* (10-11) rhombohedral Ti2PdCu2Zn2 surface in R-3m, 3.6 Å thick: PBEsol+SOC N(E) within ~0.2 eV of E_F 0.972 states/eV per atom, maximum atom-resolved spin moment 0.470 μB, maximum on-site orbital magnetic moment (absolute value) 0.008 μB
* rhombohedral CaMg2LaAg4 in R-3m, neutral point defect V_La, supercell of 32 atoms: HSE N(E) within ~0.4 eV of E_F 0.457 states/eV per atom
* tetragonal Pt4Cu3Sn in I4/mmm: SevenNet-0 (machine-learned potential) formation energy from the elements -0.28 eV per atom
* monoclinic CuPS3 in C2/m: DFT-LDA (remark: doubtful: it relaxed to a cell whose proportions differ from the given one's by over 8%) formation energy from the elements -0.35 eV per atom
* (110) monoclinic Fe2Ir surface in C2/m, 10.5 Å thick: GGA-PBEsol E_vac − E_F 4.54 eV
* (11-20) trigonal ordered Hg0.5Zn0.5Se0.25Te0.75 surface in P3m1, 6.6 Å thick: WC calculated minimum direct energy gap 1.439 eV
* tetragonal NaSe2 in I-42d, point defect Mg_Na (site 1 of 2), 1/16 substitution: r²SCAN+D3(BJ) (remark: doubtful: the k-mesh, or the interpolation on it, may be too coarse) calculated width of the largest electronic gap close to E_F 0.902 eV
* orthorhombic Pb3CdSeTe3 in Pmmm, neutral point defect Pb_Te (site 1 of 2), supercell of 32 atoms: r²SCAN mean outward displacement of first-shell atoms from the defect site 0.022 angstrom, maximum host-atom displacement Δr_max 0.166 angstrom
* NbGe2 in P6422, (0001) surface, 6.8 Å film: r²SCAN+SOC N(E) within ~0.2 eV of E_F 0.886 states/eV per atom
* AuBi, thin film exposing the (001) face, ~12 Å thick, outermost Au replaced by Ag: r²SCAN N(E) within ~0.2 eV of E_F 0.403 states/eV per atom
* (100) tetragonal MgAg2Cu surface in I-4m2, 5.9 Å thick: r²SCAN+rVV10 N(E) within ~0.2 eV of E_F 0.364 states/eV per atom
* orthorhombic ZrCoSi in Pnma, point defect Ga_Si, 1/8 substitution: SevenNet-0 (machine-learned potential) ΔE_sub 1.02 eV